First-principles data

rhombohedral Co6Cu (No. 166) by r2SCAN+rVV10 => net spin moment 1.54 μB per atom
triclinic Li6CoB4O10 (No. 2) by PBE+U => net spin moment 0.14 μB per atom